Calculated properties

We ran DFT-r2SCAN on the (101) surface of K2ZnSiO4 (Pca21) (remark: perhaps lowered by a distortion) and found that its E_surf is 0.70 J/m^2.

We ran DFT-r2SCAN on the (102̄) surface plane of AlFe₆Ga₂ (C2/m, monoclinic) and found that its E_surf is 2.09 J/m^2.

When the (211) surface plane of Hg₂NTi₄ (Fd3̄m, cubic) is calculated with DFT-PBEsol, the E_surf is 1.46 J/m^2.

When the (001) surface plane of LiO₄Ti₂ (C2/m, monoclinic) is calculated with DFT-r2SCAN, the E_surf is 0.68 J/m^2.

When the (001) surface plane of AgGaHg₂Te₄ (I4̄2m, tetragonal) (same orientation, cut at a different position) is calculated with r2SCAN+rVV10, the E_surf is 0.65 J/m^2.

We ran DFT-r2SCAN on the (001) surface plane of Ge₄Li₄Pr₃ (Immm, orthorhombic) and found that its E_surf is 1.10 J/m^2.

We ran DFT-r2SCAN on the (310) surface plane of cubic perovskite barium thorium oxide (remark: perhaps lowered by a distortion) and found that its E_surf is 0.77 J/m^2.

We ran DFT-r2SCAN on the (201) surface plane of Ge₁₂Ni₁₉ (C2, monoclinic) (spin-paired calculation) and found that its E_surf is 1.60 J/m^2.

We ran DFT-r2SCAN on the (001) surface plane of BaP₁₀Si₇ (P1, triclinic) (remark: may be polar) and found that its E_surf is 0.79 J/m^2.

We ran DFT-PBEsol on the (011) surface plane of Cu₅InY₁₂ (Immm, orthorhombic) and found that its E_surf is 1.25 J/m^2.

We ran DFT-r2SCAN on the (111) surface plane of Co₂InTb₂ (Cmmm, orthorhombic) and found that its E_surf is 1.33 J/m^2.

We ran DFT-r2SCAN on the (100) surface of Y3MgN (Pm-3m) and found that its E_surf is 1.03 J/m^2.

We ran DFT-r2SCAN on the (110) surface of BaB4Se7 (Pmn21) and found that its E_surf is 0.39 J/m^2.

When the (111) surface of W3Mo (Fm-3m) is calculated with DFT-r2SCAN, the E_surf is 3.63 J/m^2.

When the (170) surface plane of Bi₃Ca₃Pd₂ (Cmcm, orthorhombic) is calculated with r2SCAN+rVV10, the E_surf is 0.73 J/m^2.

When the (011) surface plane of Au₂BaS₄Sn (C222₁, orthorhombic) is calculated with DFT-r2SCAN, the E_surf is 0.24 J/m^2.

When the (110) surface plane of Al₁₀Fe₂U (Cmcm, orthorhombic) is calculated with DFT-r2SCAN, the E_surf is 1.55 J/m^2.

When the (0001) surface plane of BaO₆PdTe (P312, trigonal) is calculated with DFT-r2SCAN (remark: may be polar), the E_surf is 1.80 J/m^2.

We ran DFT-r2SCAN on the (110) surface plane of Cu₅SbY₁₂ (Immm, orthorhombic) and found that its E_surf is 1.00 J/m^2.

When the (100) surface plane of stannic sulfide (SnS₂) (P2₁/c, monoclinic) is calculated with r2SCAN+rVV10, the E_surf is 0.13 J/m^2.

We ran DFT-r2SCAN on the (221) surface plane of Cu3Au-type Pt₃Ti and found that its E_surf is 2.18 J/m^2.

When the (11-22) surface of Ba3FeNb2O9 (P-3m1) is calculated with DFT-r2SCAN (remark: may be polar), the E_surf is 1.17 J/m^2.

We ran DFT-r2SCAN on the (11-20) surface of AlTa11N12 (R32) and found that its E_surf is 2.42 J/m^2.

When the (201) surface plane of MoW (Cmmm, orthorhombic) is calculated with DFT-PBEsol, the E_surf is 3.79 J/m^2.